{"compound": "inward hopping of H at the W (110) facet", "system": "the most weakly bound atom of an adsorbed layer of 10.5 H atoms/nm² (6 per cell), with the others left on the surface, from its most stable site up to 2.15 Å deep to that 2.15 to 4.3 Å deep", "method": "rev-vdW-DF2", "remark": "not checked against measurements", "pre-exponential factor at 300 °C [s⁻¹]": 1.1e+13}